DD-RSH-CAM run on corundum-type Ga2O3, Ag in an interstitial position (Ag(i)) finished: closest silver–oxygen distance, charge state +4 = 1.93 angstrom, closest silver–oxygen distance, charge state +3 = 2.03 angstrom, closest silver–oxygen distance, charge state +2 = 2.09 angstrom, closest silver–oxygen distance, charge state +1 = 2.19 angstrom
DFT-r2SCAN run on ferroelectric LiTaO3 in R3c, Ag on Li's site finished: closest silver–oxygen distance, charge state +1 = 2.12 angstrom, off-center displacement of Ag (charge state +1) = 0.04 angstrom, closest silver–oxygen distance, charge state 0 = 2.19 angstrom, off-center displacement of Ag (charge state 0) = 0.47 angstrom